1. Ag5CuSn2 (space group Pmm2, #25), uniaxially strained by +2.4% along [100], zero transverse strain: PET-MAD-S 1.6 (machine-learned potential) total energy per atom referenced to zero strain 3.561 meV/atom, σ_uniaxial (tensile > 0) 2.540 GPa